At the DFT-PBEsol level, a neutral vacancy on the Ga sublattice (site 1 of 3) in Ba<sub>2</sub>PdZn<sub>3</sub>Ga<sub>4</sub> in P-4m2, no. 115 (30-atom host supercell) shows a density of states N(E) averaged over approximately E<sub>F</sub> ± 0.4 eV of 0.503 states/eV per atom.
At the r²SCAN+rVV10 level, the (110) facet of LaYAgAl in F-43m, no. 216 (film 10.4 angstroms in thickness) shows a density of states N(E) averaged over approximately E<sub>F</sub> ± 0.2 eV of 0.857 states/eV per atom.